Crystal & Symmetry & System & Theory & Remark & Result & measured \\
\hline
Dy$_{3}$TiBi$_{5}$ & P6$_{3}$/mcm, hexagonal & compare: mixture & RPBE & 4f levels left out & volume in RPBE 28.50 Å³ per atom; formation energy in RPBE -0.567 eV per atom & - \\
Mn$_{3}$MoO$_{6}$ & R3, rhombohedral & - & r2SCAN+U & - & lead of the lowest order, collinear or not, over parallel spins 19 meV per magnetic atom & - \\
LaLu$_{3}$O$_{6}$ & Pmc2$_{1}$, orthorhombic & - & DFT (r2SCAN) & - & energy of formation -3.8 eV per atom & - \\
LiB$_{3}$ & P4/mbm, tetragonal & - & DFT (PBE) & - & energy of formation -0.2 eV per atom & - \\
YbNi$_{4}$Au & F$\bar{4}$3m, cubic & - & the free ion's multiplets & - & free f ion's effective moment at 300 K 4.5 μB & - \\
Ba$_{2}$TaWO$_{6}$ & Fm$\bar{3}$m, cubic & - & DFT (r2SCAN) & - & volume 14 Å³ per atom & - \\
LiZn2AlTe4 & I-4 & - & r2SCAN+rVV10 & - & volume 29 Å³ per atom & - \\
Li$_{3}$Y$_{2}$As$_{2}$P & R3m, rhombohedral & - & r2SCAN+rVV10 & - & energy of formation -1.3 eV per atom & - \\
Li$_{2}$EuRh$_{2}$ & I4/mmm, tetragonal & - & DFT (r2SCAN) & - & net moment 1.2 μB per atom & - \\
Y$_{6}$NiGa$_{2}$ & Immm, orthorhombic & - & DFT (r2SCAN) & - & largest atomic moment 0.18 μB; magnetisation 0.00 T; size of the spin polarisation at Fermi level 0.0 %; lead of parallel spins over the best other order -3 meV per magnetic atom & - \\
Ca3LaSbTe3 & Pmma & - & HSE06 under pressure (with r2SCAN's cells and pressures) & - & least direct HSE06 gap's slope with the logarithm of the volume 2.95 eV & - \\
ThOsC6 & P6/mmm & - & r2SCAN+rVV10 & - & energy of formation -0.1 eV per atom & - \\
K2ZnF4 & I4/mmm & - & r2SCAN0 & - & calculated band gap 8.0 eV & - \\
LiCoS$_{2}$ & I$\bar{4}$2d, tetragonal & - & DFT (r2SCAN) & - & net moment 0.0 μB per atom & - \\
Ni2ScRuO6 & R3 & - & r2SCAN+U & the magnetic order is undecided & net moment 0.1 μB per atom & - \\
RbEuO$_{2}$ & R$\bar{3}$m, rhombohedral & - & DFT (r2SCAN) & - & density 6.23 g/cm³; energy above competing phases -138 meV/atom; cohesive energy 4.66 eV/atom & - \\
Sr$_{2}$IrH$_{5}$ & I4mm, tetragonal & - & QSGW with the vertex & - & band gap by QSGW with the vertex 1.87 eV; least direct gap by QSGW with the vertex 1.87 eV & - \\
Cs3Mn3V4O16 & P-1 & - & r2SCAN+U & the magnetic order is undecided & largest atomic moment 3.36 μB; magnetisation 0.32 T; lead of parallel spins over the best other order 0.0 meV per magnetic atom & - \\
CaTiN$_{2}$ & Pmmn, orthorhombic & - & DFT (r2SCAN) & - & density 3.61 g/cm³; cohesive energy 5.73 eV/atom & - \\
YPaB$_{8}$ & Cmmm, orthorhombic & - & DFT (r2SCAN) & - & energy of formation -0.6 eV per atom & - \\
CsTlSn$_{2}$Te$_{6}$ & P3$_{1}$, trigonal & - & DFT (r2SCAN) & - & energy of formation -0.4 eV per atom & - \\
WS2 & C2/m & - & DFT (PBE) & - & energy of formation -0.7 eV per atom & WS2 (C7, P63/mmc): formation enthalpy -259.4 kJ/mol (298.15 K) \\
CrVAs₂O₆ & P3̄1c & transition: Néel & r2SCAN+rVV10 fit to orders & - & Curie-Weiss temperature by the fit to orders -720 K; magnon bandwidth by the fit to orders 184 meV & - \\
rubidium niobium vanadium hydride (Rb₂NbVH₆) & P3̄m1 & - & r2SCAN+rVV10 & - & density 3.19 g/cm³; energy above competing phases 89 meV/atom; cohesive energy 2.96 eV/atom & - \\